With r2SCAN+rVV10, we obtain for the francium sodium scandium iodide Fr2NaScI6 [Fm-3m, No. 225] a dNN(Sc–I) of 2.87 Å, a dNN(Na–I) of 3.08 Å and a dNN(Fr–I) of 4.21 Å.

With DFT (r2SCAN), we obtain for the Hf-Cu-Zn compound HfCu3Zn [P2_1/m, No. 11] a real part of the relative permittivity at 633 nm of -8.5 and an imaginary part of the dielectric constant at a wavelength of 633 nm of 18.

Calculations on the thallium gold selenide TlAuSe [Pmma, No. 51] with r2SCAN+rVV10 yield a dNN(Au–Se) of 2.44 Å and a dNN(Tl–Au) of 3.19 Å.

With r2SCAN+U, we obtain for TiNb3(PO4)6 [P1] a hull distance of 0.0 meV per atom and a theoretical density of 3.07 g cm⁻³.

Calculations on U3Ni5Al19 [Cmcm] with DFT (r2SCAN) yield a 3p orbital population per Al atom (occupied states) of 2.1 and an occupied Al 3p band center relative to the Fermi level of -3.75 eV.

With r2SCAN+rVV10, we obtain for the thallium tantalum iodide TlTaI6 [C2/c, No. 15] a 6s orbital population per Tl atom (occupied states) of 2.0, a barycentre of the filled part of the Tl 6s band referenced to the valence band edge Ev of -4.19 eV, a 6p orbital population per Tl atom (occupied states) of 1.0, a 5d orbital population per Ta atom (occupied states) of 3.6, a 5p orbital population per I atom (occupied states) of 5.2 and a barycentre of the filled part of the I 5p band referenced to the valence band edge Ev of -1.82 eV.

With DFT (r2SCAN), we obtain for Ti2AlO [P63/mmc] an elastic stiffness constant C11 of 301 GPa, an elastic stiffness constant C12 of 78.1 GPa, an elastic stiffness constant C13 of 114 GPa, an elastic stiffness constant C33 of 301 GPa and an elastic stiffness constant C44 of 118 GPa.

With r2SCAN+rVV10, we obtain for the barium iron uranium sulfide Ba3FeUS6 [R-3c, No. 167] a me* of 2.30 m_0.